Calculated properties

Compound  Case  Method  Remark  Thermodynamic charge-state transition energy (-3/-4) measured from the valence band top of 4H-SiC [eV]
Si vacancy close to the SiO2/4H-SiC interface, SiO2 covering both polar faces of the 4H-SiC  0.7 Å into the 4H-SiC from interface 1, the Si face, (0001), of 4H-SiC against SiO2, at a site bonded to 3 C + 1 O  r²SCAN  one site in one model; one charge is only metastable; not converged with the cell's size; the same calculation in HSE06 missed its lab check  3.05